We ran ωB97M-V//r2SCAN+rVV10 on the etch step *Al + *OH + HCl(g) → *Al-Cl + H2O(g) (HCl turning OH into H2O) on hydroxylated α-Al$_2$O$_3$(0001) slab bearing 15.3 bridge-bonded OH per nm² (periodic surface cell, 1.37 nm² in area) (remark: not checked against measurements) and found that its E$_{ads}$ before reaction (negative = bound) is -0.38 eV and its energy of the separated products relative to the separated reactants is 0.32 eV.

We ran ωB97M-V//r2SCAN+rVV10 with a CCSD(T) cluster correction on the etch step (*O)SiF3 + HF(g) → *OH + SiF4(g) (HF breaking the last Si-O back bond, with a neighbouring group of the surface as the proton's relay; once the site has reacted with 1 HF) on amorphous SiO$_2$ with a surface OH concentration of 4.1 × 10¹⁴ cm⁻² (Si site with initial d(Si–F) = 1.56, 1.57, 1.57 Å and d(Si–O) = 1.59 Å, 1.45 nm² supercell) (remark: not checked against measurements; one patch of a glass that a learned potential made; one site of one small amorphous model; the surface is metastable, as it has a lower form) and found that its E$_{ads}$ before reaction (negative = bound) is -0.66 eV, its energy of the separated products relative to the separated reactants is 0.03 eV and its reaction energy from the separated reactants to the adsorbed products, before desorption is -0.29 eV.

We ran ωB97M-V//r2SCAN+rVV10 on the etch step *Ni + *OH + HCl(g) → *Ni-Cl + H2O(g) (HCl turning OH into H2O; once the site has reacted with 1 HCl) on bare NiO(100) surface (periodic surface cell, 1.38 nm² in area) (remark: not checked against measurements; no Hubbard U) and found that its E$_{ads}$ before reaction (negative = bound) is -0.56 eV, its energy of the separated products relative to the separated reactants is 0.18 eV, its reaction energy from the separated reactants to the adsorbed products, before desorption is 0.29 eV and its ΔE$_{des}$ of the gaseous product is -0.11 eV.

When the reaction SiH4(g) → SiH3* + H* (dissociative adsorption) at two neighbouring rebonded atoms at a step's foot (bare Si and bare Si) on adsorbate-free Si(001)-2×1 with SB steps in the rebonded configuration (slab model with a 4.73 nm² lateral cell) is calculated with RPBE//r2SCAN+rVV10 (remark: not checked against measurements; the steps were kept buckled, though a level form with spins is lower in some methods), the E$_{ads}$ before reaction (negative = bound) is 0.03 eV.

We ran r2SCAN+rVV10 on the reaction SiMe2(NMe2)2 → SiMe2(NMe2)* + NMe2* (dissociative adsorption) on monoclinic-phase HfO$_2$($\bar{1}$11) with no adsorbates (slab model with a 1.31 nm² lateral cell) (remark: not checked against measurements) and found that its E$_{ads}$ before reaction (negative = bound) is -1.97 eV, its reaction energy relative to the separated reactants is -2.01 eV and its E(product, best site found) − E(separated reactants) is -2.56 eV.

We ran RPBE//r2SCAN+rVV10 on the etch step (*Ge)(*Si)SiCl2 + HCl(g) → (*Si)SiCl3 + *GeH (HCl breaking the Si-Ge back bond; once the site has reacted with 1 Cl2) on Si$_{0.5}$Ge$_{0.5}$(100)-(2×1) with one Cl per dimer atom (periodic surface cell, 1.22 nm² in area) (remark: not checked against measurements; includes the strain of a crowded layer; one random arrangement of the alloy) and found that its E$_{ads}$ before reaction (negative = bound) is 0.06 eV and its best-site reaction energy, ΔE$_r$, with the separated reactants as the zero of energy is 0.29 eV.

When the reaction RuCp2 → C10H9Ru* + H* (dissociative adsorption) on Pt(111) surface, no adsorbates or surface termination groups (slab model with a 1.07 nm² lateral cell) is calculated with rev-vdW-DF2//r2SCAN+rVV10 (remark: not checked against measurements; its electronic state is in doubt), the E$_{ads}$ before reaction (negative = bound) is -0.79 eV, the reaction energy relative to the separated reactants is -1.05 eV and the E(product, best site found) − E(separated reactants) is -1.30 eV.

We ran r2SCAN+rVV10 on the reaction O-H* + MoO2Cl2 → O-MoO2Cl* + HCl (first ligand exchange) on germanium (100)-(2×1) surface passivated with one OH and one H per dimer, OH groups in a line on one side of the dimer row (slab model with a 1.28 nm² lateral cell) (remark: not checked against measurements) and found that its E$_{ads}$ before reaction (negative = bound) is -1.18 eV, its reaction energy with both reactants and products at infinite separation is -0.41 eV, its reaction energy from separated reactants to adsorbed products, before desorption is -0.66 eV and its energy of desorption of the gaseous product is 0.24 eV.